Fd-3m ZnCr2O4(100) on Fd-3m MgAl2O4(100)
functional: r²SCAN+rVV10 with HSE06 band edges
ΔE$_v$ (ZnCr$_2$O$_4$ relative to MgAl$_2$O$_4$): 1.66 eV
ΔE$_c$ (ZnCr$_2$O$_4$ relative to MgAl$_2$O$_4$): -1.35 eV

orthorhombic Sr$_3$As$_4$(110)/SnSe(010) (Cmcm) heterojunction
functional: r²SCAN+rVV10 with HSE06 band edges
ΔE$_v$ (Sr$_3$As$_4$ relative to SnSe): -0.419 eV
ΔE$_c$ (Sr$_3$As$_4$ relative to SnSe): 0.222 eV

hexagonal InN(11-20) with a hexagonal NbN(10-10) overlayer
functional: r²SCAN+rVV10
smallest cross-interface atomic separation: 1.97 Å
interface dipole potential: 0.954 eV

hexagonal PtSb(10-11)/cubic BP(100) Schottky contact
functional: r²SCAN+rVV10 with HSE06 band edges
remark: this method failed a lab check: a barrier's change between two metals on one substrate
electron barrier height: 1.10 eV
hole barrier height: 0.846 eV

rhombohedral Al$_6$Ge$_5$(11-20) with a monoclinic Y$_2$Si$_2$O$_7$(110) overlayer
functional: r²SCAN+rVV10
interfacial work of separation: 1.02 J/m^2
smallest cross-interface atomic separation: 1.84 Å
interface dipole potential: -1.46 eV

trigonal CaMg$_2$Bi$_2$(0001)/trigonal HfS$_2$(0001) heterojunction
functional: r²SCAN+rVV10 with HSE06 band edges
ΔE$_v$ (CaMg$_2$Bi$_2$ relative to HfS$_2$): 2.13 eV
ΔE$_c$ (CaMg$_2$Bi$_2$ relative to HfS$_2$): 0.854 eV

P4/nmm SrTiN2(001) on F-43m ZnTe(100)
functional: r²SCAN+rVV10
interfacial work of separation: 0.934 J/m^2
smallest cross-interface atomic separation: 1.95 Å
interface dipole potential: -2.36 eV

amorphous ZrO$_2$/BeRu interface
functional: r2SCAN
remark: a learned potential made the glass
vacuum work function of the separated metal slab: 4.28 eV
work of separation with slabs frozen at the interface geometry: 3.06 J/m^2

C49 ZrSi$_2$(021)/cubic CsAu(110) Schottky contact
functional: r²SCAN+rVV10 with HSE06 band edges
remark: this method failed a lab check: a barrier's change between two metals on one substrate
electron barrier height: -0.124 eV
hole barrier height: 1.19 eV

orthorhombic LaAsTe(101)/tetragonal NaMgAs(001) heterojunction
functional: r²SCAN+rVV10 with HSE06 band edges
ΔE$_v$ (LaAsTe relative to NaMgAs): -0.119 eV
ΔE$_c$ (LaAsTe relative to NaMgAs): -1.42 eV

WS$_2$ monolayer contacted by Al(100)
functional: r²SCAN+rVV10
unrelaxed interfacial cleavage energy: 0.379 J/m^2
height of the monolayer above the substrate surface: 3.21 Å
WF of the contact: 4.38 eV
sheet-induced vacuum level shift: 0.112 eV

Fm-3m PtIn2(110) on I-42d AgAlTe2(101)
functional: r²SCAN+rVV10
remark: this method failed a lab check: work of separation
interfacial work of separation: 0.896 J/m^2

tetragonal W$_2$B(211) with a rhombohedral Ni$_3$Se$_2$(10-11) overlayer
functional: r²SCAN+rVV10
interfacial work of separation: 2.84 J/m^2
smallest cross-interface atomic separation: 1.91 Å
contact potential: -0.245 eV

cubic BaSnO$_3$(100) with an orthorhombic BaZnF$_4$(010) overlayer, fit 3
functional: r²SCAN+rVV10
interfacial work of separation: 1.17 J/m^2
smallest cross-interface atomic separation: 2.09 Å
interface dipole potential: 0.755 eV

Na/CdS(10-10)
functional: r2SCAN
interface energy: -2.40 J/m^2

tetragonal ZrH$_2$(101) with a hexagonal Zr(0001) overlayer
functional: r²SCAN+rVV10
interfacial work of separation: 2.78 J/m^2
smallest cross-interface atomic separation: 2.05 Å
contact potential: 0.589 eV

cubic ZrN(100)/tetragonal AgLaOS(001) Schottky contact
functional: r²SCAN+rVV10 with HSE06 band edges
remark: this method failed a lab check: a barrier's change between two metals on one substrate
electron barrier height: 0.287 eV
hole barrier height: 2.11 eV

orthorhombic GeSe(100)/cubic Si(111) heterojunction
functional: r²SCAN+rVV10 with HSE06 band edges
ΔE$_v$ (GeSe relative to Si): 0.0202 eV
ΔE$_c$ (GeSe relative to Si): 0.236 eV

cubic In$_2$O$_3$(110) with a bcc Nb(110) overlayer
functional: r²SCAN+rVV10
smallest cross-interface atomic separation: 1.92 Å
interface dipole potential: 0.658 eV

rhombohedral TlSbTe$_2$(10-14)/cubic BaSnO$_3$(100) heterojunction
functional: r²SCAN+rVV10 with HSE06 band edges
ΔE$_v$ (TlSbTe$_2$ relative to BaSnO$_3$): 2.59 eV
ΔE$_c$ (TlSbTe$_2$ relative to BaSnO$_3$): 0.118 eV

cubic ScAl$_3$(100) with a cubic HfW$_2$(100) overlayer
functional: r²SCAN+rVV10
interfacial work of separation: 4.16 J/m^2
smallest cross-interface atomic separation: 2.53 Å
contact potential: -0.275 eV

cubic BaSnO$_3$(110) with a tetragonal Na$_2$HgO$_2$(110) overlayer
functional: r²SCAN+rVV10
interfacial work of separation: 1.09 J/m^2
smallest cross-interface atomic separation: 2.10 Å
interface dipole potential: -1.37 eV

cubic InSb(110) with a tetragonal TiAl(001) overlayer, fit 2
functional: r²SCAN+rVV10
smallest cross-interface atomic separation: 2.72 Å
interface dipole potential: 0.277 eV

orthorhombic SrZrO$_3$(010) with a bcc V(100) overlayer
functional: r²SCAN+rVV10
remark: this method failed a lab check: work of separation
interfacial work of separation: 2.64 J/m^2

Fm-3m KI(100) on Fd-3m Si(100), fit 3
functional: r²SCAN+rVV10 with HSE06 band edges
ΔE$_v$ (KI relative to Si): -2.53 eV
ΔE$_c$ (KI relative to Si): 1.07 eV

hexagonal WSe$_2$(0001) with an orthorhombic Ca$_3$AsN(110) overlayer
functional: r²SCAN+rVV10
interfacial work of separation: 0.468 J/m^2
smallest cross-interface atomic separation: 3.10 Å
interface dipole potential: -1.55 eV

Cu(001) on Al2O3(01−12) (corundum structure)
functional: r²SCAN+rVV10
remark: this method failed a lab check: a work of adhesion's change between two substrates
interfacial work of separation: 1.16 J/m^2
min(W$_{sep}$, 2γ_metal): 1.16 J/m^2
θ$_c$: 115 deg
experiment: Cu on Al2O3 (α): work of adhesion 0.475 J/m² (solid metal, hydrogen atmosphere, high temperature, contact angle)

Pm-3m RuAl(100) on I-42d CuBSe2(110)
functional: r²SCAN+rVV10
smallest cross-interface atomic separation: 1.98 Å
interface dipole potential: -0.133 eV

cubic RbCaF$_3$(100) with a cubic VN(100) overlayer
functional: r²SCAN+rVV10
remark: this method failed a lab check: work of separation
interfacial work of separation: 0.549 J/m^2

orthorhombic Sn$_2$S$_3$(101) with a cubic AlP(110) overlayer
functional: r²SCAN+rVV10
interfacial work of separation: 0.275 J/m^2
smallest cross-interface atomic separation: 2.83 Å
interface dipole potential: 0.660 eV

bcc Mo(110)/orthorhombic BaSi$_2$O$_5$(100) Schottky contact, fit 2
functional: r²SCAN+rVV10 with HSE06 band edges
remark: this method failed a lab check: a barrier's change between two metals on one substrate
electron barrier height: 1.70 eV
hole barrier height: 4.98 eV

cubic InSb(100) with an antiperovskite Ti$_3$InN(100) overlayer
functional: r²SCAN+rVV10
smallest cross-interface atomic separation: 2.74 Å
interface dipole potential: -0.601 eV